Calculated properties

Task: estimate the rev-vdW-DF2 result for an ordered monolayer of the phosphonic acid C12H11O3P (R-PO(OH)2 → RPO3H* + H*, R = biphenyl-4-yl, H* on a surface anion) on ZrO2(-111) (monoclinic, clean surface) (coverage 4.51 molecules nm⁻², 2 per surface cell) (remark: a proton has passed between the heads, so the equation gives their average form).
Answer: average number of bonds formed with the substrate 1.5 per molecule and average distance from the adsorbate's O to the surface Zr atoms it is bonded to 2.23 Å

Task: estimate the RPBE//rev-vdW-DF2 result for the reaction BH3* → BH2* + H* on Mo(321) precovered with 3.6 N(CH3)2 per nm² (1.11 nm² cell) (remark: not checked against measurements; the layer rearranges into a higher form than its reference, and a lower one may exist).
Answer: energy of reaction with all species adsorbed separately -0.53 eV

Task: estimate the RPBE result for lattice diffusion of H in fcc Au (remark: the same calculation in r2SCAN missed its lab check).
Answer: energy of substitutional H relative to the lowest-energy H configuration there 0.02 eV and relative energy of interstitial H, referenced to the most stable H state there 0.00 eV

Task: estimate the r2SCAN with HSE06 band edges result for Pb on Al's site in Al8SbAs7 (F-43m) (an ordered alloy, on the 16e site with 4 As neighbours at a mean 2.48 Å) (remark: this method missed its lab check on levels).
Answer: ZPL (h⁺ capture at q = 0) 1.15 eV, E_rel (h⁺ capture at q = 0) 0.16 eV, average phonon energy ⟨ħω⟩ for hole trapping at a defect of charge 0 31 meV, lower bound on the HR factor for hole capture at charge 0 5.3, ΔEb (classical, nonradiative hole capture, q = 0) 1.49 eV and spectral width of the emission at room temperature (h⁺ capture, initial q = 0) 0.23 eV

Task: estimate the ωB97M-V//r2SCAN+rVV10 result for the etch step (*N)SiF3 + HCl(g) + H2O(g) → *NH + H2O(g) + SiClF3(g) (HCl breaking the last Si-N back bond, with H2O as the proton's relay; once the site has reacted with 2 HF; the site also has a dative bond) on NH2/NH-terminated β-Si3N4(0001) (6.0 and 6.0 nm⁻², respectively) (lateral cell area of 1.50 nm²) (remark: not checked against measurements; a proton is already shared or passed in the adsorbed state; the reference surface relaxed to a lower form).
Answer: ΔEco-ads of the two molecules prior to reaction (negative means binding) -1.49 eV

Task: estimate the rev-vdW-DF2 result for atomic nitrogen incorporated interstitially just below the Al-terminated (100) facet of NiAl (N coverage 4.5 atoms/nm² (3 per cell), most weakly bound atom at its most stable subsurface site within 2.15 Å of the surface, the rest staying adsorbed).
Answer: Δz of N from the topmost clean-surface atoms (positive outward) -0.76 Å, d_min(N–Al) 1.87 Å, d_min(N–Ni) 1.98 Å, nearest-neighbor N–N distance between this atom and the rest of the layer 3.03 Å and atoms-in-molecules (AIM) charge of nitrogen -2.03 e

Task: estimate the PBEsol on HSE06 geometries result for B on Ga's site next to Mn on Ga's site in wurtzite GaN (P63mc) (charge +1, spin 3/2, about C1 symmetry, nucleus: Ga with 4 N at 1.93 to 2.00 Å, 3.11 Å from the atom with the most spin).
Answer: e²qQ/h for ⁶⁹Ga 14.8 MHz and atomic spin population (Voronoi partitioning) 0.011 electrons

Q: What does rev-vdW-DF2//r2SCAN+rVV10 give for the reaction GeH2* → Ge* + H2(g) (elimination from an adsorbed fragment; the group's H leaves with one of its own H atoms) bridging the two atoms of one dimer (Ge and Ge) on Ge(001)-(2×1):H surface, apart from the reacting sites (2.56 nm² slab cell) (remark: not checked against measurements; the surface rearranged as it relaxed)?
A: The ΔE‡ is 0.92 eV and the reverse reaction barrier relative to the adsorbed product state is 0.64 eV.

Task: estimate the RPBE//r2SCAN+rVV10 result for the reaction Al* + F* + CH4(g) → Al(CH3)* + HF(g) at a top Al atom (originally bonded to 6 F) on α-AlF3(01-12), six-coordinated site (lateral cell area of 1.92 nm²) (remark: not checked against measurements).
Answer: reaction energy of the ligand's uptake 2.06 eV

Q: What does DFT (r2SCAN) give for the titanium-aluminum pair (Ti_Hf–Al_Hf) in HfO2 (Pca21, No. 29) (ground-state configuration in each charge state) (remark: the pair may not be bound; not checked against measurements)?
A: The V_rel (q = -2, EF = VBM) is -0.1 Å^3 and the defect relaxation volume in charge state -2 at EF = E_CBM is -3.7 Å^3.

Task: estimate the r2SCAN+rVV10 result for layered hexagonal (held flat) GaN with Sr on 12.5% of the cation sites and Ge on 12.5% of the cation sites (stress-free, one quasi-random Ga36Sr6Ge6N48 cell).
Answer: unit-cell volume per cation site 24.29 Å^3 and axial ratio c/a 1.393

Q: What does DD-r2SCAN give for the carbon-magnesium pair (C_i–Mg_Si) in 4H-SiC (ground-state configuration in each charge state) (remark: not checked against measurements)?
A: The V_rel (q = -1, EF = VBM) is 17.8 Å^3, the defect relaxation volume in charge state -1 at EF = E_CBM is 17.3 Å^3, the dΔE_f/dε for (001) in-plane biaxial strain (positive in tension), q = -1, εF = 0 at the VBM is -506 meV/%, the dE_f/dε for uniaxial stress ∥ [100] (ε > 0 in tension, q = -1, EF = E_VBM, min. over orientations) is -349 meV/% and the max ∂E_form/∂ε for [100] uniaxial stress, tension positive, maximum taken over orientations, charge state q = -1, εF = VBM is -128 meV/%.

Task: estimate the HSE06 on r2SCAN geometries result for a Zn atom (bonded to 4 O; 3.83 Å from the defect) at an O vacancy holding two H (charge 0; as two H on metals; the missing O was bonded to 1 In and 3 Zn; nearest metals Zn at 1.8 Å, In at 1.8 Å, Zn at 2.2 Å, Zn at 2.7 Å and In at 3.2 Å) in amorphous In-Zn oxide (In:Zn = 1:2) (remark: such values missed their lab check; a learned potential made the glass).
Answer: ⁶⁷Zn NMR quadrupolar coupling parameter C_Q -15.6 MHz

Q: What does ωB97M-V//r2SCAN+rVV10 give for the reaction Ga* + F* + SiI4(g) → GaI* + SiFI3(g) at the added Ga atom (originally bonded to 6 F) on (01-12) surface of GaF3 with one extra GaF3 unit (lateral cell area of 2.01 nm²) (remark: not checked against measurements)?
A: The reaction energy of the ligand's uptake is -1.12 eV.

Q: What does rev-vdW-DF2 give for Si2H6 adsorbed on Si-terminated tetragonal WSi2(112) precovered with 4.8 CH3 per nm² (1.24 nm² cell)?
A: The maximum Si-H bond length within the adsorbate is 1.50 Å and the Si–Si bond length in the adsorbate is 2.35 Å.

Task: estimate the PBEsol at r2SCAN's lattice result for the iron-beryllium pair (Fe_Ga–Be_Ga) in β-Ga2O3 (charge +1, at a 4-fold site of Ga and a 6-fold site of Ga, C1 symmetry, local vibrational mode: the highest of 2) (remark: its lab check passed, but had no case like this).
Answer: harmonic vibrational wavenumber 906 1/cm

Task: estimate the optB86b-vdW on r2SCAN geometries result for vacancy-assisted platinum migration in CuAl2 (I4/mcm, No. 140) (from substitutional Pt on the Al sublattice plus an Al vacancy, the most stable pair having Pt on an Cu site) (remark: the same calculation in r2SCAN missed its lab check).
Answer: activation energy of diffusion at a fixed vacancy concentration 0.51 eV

Task: estimate the DFT (r2SCAN) result for an In atom (bonded to 6 O; 3.74 Å from the defect) at an O vacancy with one H 6.8 Å away (charge +1; as H on metal; the missing O was bonded to 2 In, 1 Ga and 1 Zn; the metals nearest to the vacant site are Zn at 1.9 Å, In at 1.9 Å, Ga at 2.3 Å, In at 2.5 Å and In at 3.4 Å) in a-InGaZnO (In:Ga:Zn = 3:2:1) (remark: not checked against measurements; a learned potential made the glass; includes a lasting rearrangement of the glass; without the cell's charged background, about 0.2 eV higher per unit of positive charge; with the core hole its sign may differ).
Answer: In 1s XPS binding energy shift (initial-state approximation) referenced to the mean of all In sites in the defect-free film 0.05 eV and initial-state chemical shift of the In 1s XPS binding energy from the same atom's defect-free value 0.03 eV

Task: estimate the transition-state theory on HSE06-D3(BJ)//r2SCAN+rVV10 result for the reaction PH3(g) → PH2* + H* (dissociative adsorption; PH2 goes to the Ga atom and H to the As atom) at two bonded surface atoms (bare Ga and bare As) on clean (2×2)-reconstructed GaAs(111)A surface (1.66 nm² slab cell) (remark: r2SCAN+rVV10 missed its lab check on barriers).
Answer: log10 r (r in s⁻¹ per free site), from the gas phase at 1 Torr and 400 °C -2.3, log10 r (r in s⁻¹ per free site), from the gas phase at 1 Torr and 550 °C -1.4, log10 r (r in s⁻¹ per free site), from the gas phase at 1 Torr and 700 °C -0.7, log10 of the rate constant in s⁻¹ from the adsorbed state at 400 °C 3.3, log10 of the rate constant in s⁻¹ from the adsorbed state at 550 °C 4.9 and log10 of the rate constant in s⁻¹ from the adsorbed state at 700 °C 6.0

Q: What does r2SCAN+rVV10 give for a 4-atom Ni cluster on bare Si(100), with buckled dimers (p(2×2)) (lowest heaped or upright form) (remark: may include a change of the surface itself; an atom lies within the surface; the lowest form lies wholly beneath the top layer)?
A: The shortest Ni-Ni distance in the cluster is 2.43 Å, the nearest-neighbour distance to surface Si is 2.14 Å, the Hirshfeld-partitioned net spin moment on the supported cluster is 0.4 μB and the adhesion energy relative to the free cluster frozen in its supported geometry (positive = bound) is 12.17 eV.

Q: What does rev-vdW-DF2//r2SCAN+rVV10 give for the etch step *PH2 + *PH → *P + PH3(g) (PH3 forming from PH2 and a neighbouring PH; once the site has reacted with 3 HBr) on pristine GaP(110) (periodic slab with a lateral area of 1.25 nm²) (remark: not checked against measurements; a better way to the gas may need less; the product's form varies between like surfaces)?
A: The E_des of the gaseous product is 0.83 eV.

Q: What does r2SCAN+rVV10 give for single Sb atom on free-standing monolayer 1H-WS2 with a V_WS3 vacancy complex (one W and three neighbouring S, cut from the upper face) (landing site when arriving from above)?
A: The shortest Sb-S distance is 2.66 Å.

Task: estimate the r2SCAN+rVV10 result for H2O2 adsorbed on bare In0.5Ga0.5As(110) (coverage 0.69 per nm², reacted: split into OH (on As) and OH (on Ga), 1 O-O bond opened) (remark: this method missed its lab check; the alloy is an ordered stand-in; other products may be lower).
Answer: energy of reactive adsorption from the gas phase, negative for exothermic adsorption -3.74 eV

Task: estimate the r2SCAN+rVV10 result for the reaction O-H* + BCl3 + MeNH2 → O-BCl2* + MeNH2·HCl (first ligand exchange) on low-cristobalite SiO2(101) carrying 4.9 single (Q³) SiOH groups per 100 Å² (periodic cell with a 1.63 nm² cross section) (remark: the saddle covers only a later part of the step).
Answer: surface-normal dipole of the simulation cell at the TS minus that of the surface before reaction (positive outwards) -0.02 e Å

Q: What does G0W0@ωB97X-D3(BJ)//ωB97X-D3(BJ) give for gaseous MoSF (name: fluorosulfidomolybdenum) (remark: not checked against measurements)?
A: The binding energy of the occupied level numbered 1 from the HOMO, degenerate sets counted once is 8.8 eV, the binding energy of the occupied level numbered 2 from the HOMO, degenerate sets counted once is 9.8 eV, the binding energy of the occupied level numbered 3 from the HOMO, degenerate sets counted once is 9.9 eV, the binding energy of the occupied level numbered 4 from the HOMO, degenerate sets counted once is 10.5 eV, the binding energy of the occupied level numbered 5 from the HOMO, degenerate sets counted once is 10.8 eV and the binding energy of the occupied level numbered 6 from the HOMO, degenerate sets counted once is 11.0 eV.

Q: What does ωB97M-V/SMD//B3LYP-D4 with 12 explicit outer waters plus a DLPNO-CCSD(T) correction found without them give for the aqueous equilibrium [Au(NO3)(H2O)3]²⁺ + NO3⁻ ⇌ [Au(NO3)2(H2O)2]⁺ + H2O (ligand, in any protonation state: nitrate) (remark: the same calculation in ωB97M-V/SMD missed its lab check; the method's mean absolute error on like measurements is 2.3 log units)?
A: The decadic logarithm of the complexation constant at 25 °C is 3.6.

Task: estimate the PBEsol on HSE06 geometries result for Ga on P's site in zinc-blende InP (F-43m) (charge 0, spin 1, about C3v symmetry, nucleus: P with 4 In at 2.53 to 2.56 Å, 4.34 Å from the atom with the most spin, mean of 3 alike) (remark: the ground state is unsure).
Answer: atomic spin population (Voronoi partitioning) 0.028 electrons

Q: What does r2SCAN+rVV10 on r2SCAN geometries give for an extra Co atom in amorphous SiOₓ with x = 1.75 (q = 0, average of the lowest-energy sites of the cells) (remark: not checked against measurements; the glass is a bond-switching model)?
A: The solution energy relative to bulk Co is 2.96 eV and the E_sol vs. isolated Co atom is -1.93 eV.

Task: estimate the RPBE on rescaled r2SCAN geometries result for a free-standing [2-1-10] nanowire (d = 1.17 nm) of VSi2 (P6222, No. 180) (wire stoichiometry V13Si26, 39 atoms in the 1D unit cell) (remark: partly reconstructed from the ideal cut).
Answer: electronic density of states at the Fermi energy, N(EF) 0.512 states/(eV atom)

Task: estimate the RPBE//r2SCAN+rVV10 result for the reaction Br* + H* → HBr(g) (recombinative desorption) at two top atoms that face each other across a trough (Si-Br and Ge-H) on otherwise H-terminated Si(110) (periodic cell with a 1.25 nm² cross section) (remark: not checked against measurements).
Answer: reaction energy to the separated products 2.31 eV

Task: estimate the hybrid DFT (HSE06) result for the yttrium-scandium pair (Y_Zr–Sc_Hf) in HfZrO4 (Pc, No. 7) (polar orthorhombic phase, Hf and Zr in alternate (001) planes, charge -1, spin 1/2, about C1 symmetry, nucleus: Zr with 7 O at 1.99 to 2.27 Å, 3.13 Å from the atom with the most spin) (remark: this charge is never the stable one; the isotropic part lacks core polarization).
Answer: Zr-91 spin-dipolar hyperfine constant A_dip (A∥ = A_iso + 2A_dip) -0.17 MHz

Q: What does RPBE//rev-vdW-DF2 give for the SiH2CH3 adsorbate on a Ni/Si-terminated NiSi(010) slab (bulk axes b < a < c) (remark: the same calculation in rev-vdW-DF2 missed its lab check; a bond is so stretched that an adsorbate may be little more than its pieces; some starts fell apart, so it may be short-lived)?
A: The formation energy taking CH4(g), SiH4(g) and H2(g) as reference states is -0.20 eV.